First-principles data

r²SCAN gives Na5H4F [C2/m] an electron band mass of 0.56 m_e. MS2 predicts that Sc4AlInN6 [Cmmm] has an electron band mass of 0.30 m_e. r²SCAN+D4 predicts that BiSbSeTe2 [R-3m] has an electron band mass of 0.10 m_e. r²SCAN gives Hg2GeSiP4 [I-4] an electron band mass of 0.09 m_e.